{"compound": "GeH₃-SiH₃ + ClO⁻ reaction in aqueous solution (Ge–Si bond oxidation, SiGe cluster model)", "system": "3 additional explicit water molecules, 1 M etchant, stepwise oxidation, alternative to the lowest pathway found", "method": "LC-ωPBE-D3(BJ)/SMD//B3LYP-D4", "remark": "this method missed its lab check; the vibrations don't confirm a saddle; only the oxidant's O transfer was searched, and its Cl transfer may be much faster; ωB97M-V's barriers for Ge and SiGe are far above those from measured etch rates", "effective activation Gibbs energy at 25 °C (maximum rise above the lowest preceding minimum, reactants included) [kJ mol⁻¹]": 85.6}
{"compound": "BN", "space_group": "F-43m", "system": "Mg on B's site, charge +1, spin 1, about C3v symmetry, nucleus: B with 4 N at 1.53 to 1.57 Å, 1.53 Å from the atom with the most spin, mean of 6 alike", "method": "HSE06", "remark": "probably depends on the cell's size", "CQ(¹¹B) [MHz]": -0.30, "asymmetry parameter of the electric-field-gradient (EFG) tensor": 0.74, "Voronoi spin population of the atom [electrons]": -0.002, "l = 0 projected spin population in the atom's PAW sphere [electrons]": -0.003, "p-projected spin magnetization within the atom's PAW sphere [electrons]": -0.003}